Compound & Space group & Functional & Bulk elastic modulus [GPa] \\
\hline
BaZr$_{2}$O$_{5}$ & C2/m & SevenNet-0+D3(BJ) (machine-learned potential) & 116 \\
ordered Ge$_{0.125}$Si$_{0.875}$ & P-4m2 & PBEsol & 91 \\
CsCl-type AgLi & - & SevenNet-0 (machine-learned potential) & 40 \\
Mo$_{2}$Zr$_{2}$TiN$_{5}$ & R-3m & MACE-MPA-0 (machine-learned potential) & 245 \\
HfSiC$_{2}$ & P3m1 & SevenNet-0 (machine-learned potential) & 194 \\
LuInGa$_{2}$O$_{6}$ & P-3m1 & MACE-MPA-0 (machine-learned potential) & 167 \\
chalcopyrite ZnSnAs$_{2}$ & - & PET-OMAD-S (machine-learned potential) & 58 \\
Rb2Sn2O5 & P4/mmm & PBE & 66 \\